Computed values

Task: estimate the r²SCAN result for WFe₂Ir (P4/mmm).
Answer: imaginary dielectric function ε2 (interband only) at 0.5 eV 45, imaginary dielectric function ε2 (interband only) at 0.75 eV 50, imaginary dielectric function ε2 (interband only) at 1 eV 51, imaginary dielectric function ε2 (interband only) at 1.25 eV 44, imaginary dielectric function ε2 (interband only) at 1.5 eV 44 and imaginary dielectric function ε2 (interband only) at 2 eV 37

Task: estimate the r²SCAN result for Ca₂Pt₆Sb (C2/m).
Answer: nearest-neighbour Pt–Sb distance 2.59 Å and nearest-neighbour Ca–Pt distance 2.99 Å

Q: What does r²SCAN give for KYRuH6 (F-43m)?
A: The nearest-neighbour Ru–H distance is 1.71 Å, the nearest-neighbour K–H distance is 2.58 Å and the nearest-neighbour Y–H distance is 2.58 Å.

Task: estimate the r²SCAN+rVV10 result for NbTe₂ (Fmm2).
Answer: DOS(EF) (with SOC) 0.40 per eV per atom

Q: What does r²SCAN give for Cu₃Au (P6₃/mmc)?
A: The DOS(EF) (with SOC) is 0.31 per eV per atom.

Q: What does HSE give for La2ZnMnO6 (P21/c)?
A: The theoretical minimum direct band gap is 3.56 eV.

Q: What does r²SCAN give for MnPd₆Pt (Fm-3m) (remark: metallic, and in good metals electrons carry most of the heat)?
A: The bulk/shear modulus ratio is 2.88, the longitudinal elastic wave velocity (vl) is 4.71 km s⁻¹, the transverse wave speed cT is 2.29 km s⁻¹, the mean sound speed is 2.57 km s⁻¹, the characteristic Debye temperature Θ is 311 K and the glass limit of κ_lat is 0.85 W m-1 K-1.

Task: estimate the r²SCAN+U shifted to the HSE06 gap result for Sr₂TiMoO₆ (C2/m).
Answer: 589 nm refractive index along an indicatrix axis inclined at 8° to a 2.62, refractive index nb at 589 nm 2.66 and refractive index approximately perpendicular to (001) at a wavelength of 589 nm 2.86

Q: What does r²SCAN+rVV10 give for C16H14NPS2 (Pc)?
A: The enthalpy of formation is 0.03 eV per atom.

Q: What does r²SCAN+U+rVV10 give for Ag6NiCl12 (R-3)?
A: The (ρλ)_max (worst transport axis) is 183 ×10⁻¹⁶ Ω m² and the transport spin polarisation is 7 %.

Task: estimate the r²SCAN+rVV10 result for Sn₄SbTe₃ (I4/mmm).
Answer: absorption cross section per unit volume of a small sphere in water from 400 to 700 nm 8.1 μm²/μm³ and absorption cross section per unit volume of a small sphere in water from 700 to 1350 nm 2.1 μm²/μm³

Q: What does r²SCAN give for LaRuSn₂ (Cmcm)?
A: The shear modulus is 37.3 GPa, the elastic modulus (E) is 98.6 GPa, the Poisson coefficient is 0.32, the density is 8.40 g cm⁻³, the inverse volume compressibility is 89.4 GPa and the A^U is 1.5.

Task: estimate the r²SCAN result for TiCrMn (Imma).
Answer: average net Bader charge per Ti atom 1.28 e, average net Bader charge per Cr atom -0.46 e and average net Bader charge per Mn atom -0.81 e

Task: estimate the r²SCAN+U result for Fe₃OF₅ (Pmn2₁).
Answer: average net Bader charge per Fe atom 1.74 e, average net Bader charge per O atom -1.22 e and average net Bader charge per F atom -0.80 e

Task: estimate the r²SCAN result for CaAu₉Al₂ (I4₁/amd).
Answer: L* value 90, CIE a* -2, CIE 1976 b* coordinate 15 and C* 15

Q: What does r²SCAN+rVV10 give for C₇H₄INO₄ (P2₁/c)?
A: The enthalpy of formation is -0.21 eV per atom.